Computed values

| crystal | theory | remark | adatom adsorption energy E_ads (gas-phase atom as zero, negative if bound) [eV] |
|---|---|---|---|
| a single Cu adatom on Cu(111) with Zr in a quarter of its top layer | GGA-PBEsol | the same calculation in r2SCAN+rVV10 missed its lab check on metal adatoms; the added element's arrangement is assumed | -3.561 |
| a single Ru adatom on Ru(0001) with In in a quarter of its top layer | GGA-PBEsol | the same calculation in r2SCAN+rVV10 missed its lab check on metal adatoms; the added element's arrangement is assumed | -6.195 |
| single Cu adatom on W(110) with 0.25 ML Bi substituted into the top layer | r²SCAN+rVV10 | this method missed its lab check on metal adatoms; the adatom is metastable, as it's lower once it enters or rearranges the surface; the added element's arrangement is assumed | -3.457 |